{"compound": "underdense amorphous InGaZnO4 of density 4.75 g/cm³", "system": "Ga atom (bonded to 4 O; 3.50 Å from the defect) at interstitial H (charge -1; as H on metal; nearest metals Zn at 1.7 Å, In at 2.1 Å, Zn at 2.9 Å, In at 2.9 Å and Ga at 3.3 Å)", "method": "HSE06 on r2SCAN geometries", "remark": "such values missed their lab check; a learned potential made the glass; usually not the lowest form at this charge", "quadrupole coupling C_Q of ⁷¹Ga [MHz]": 7.9}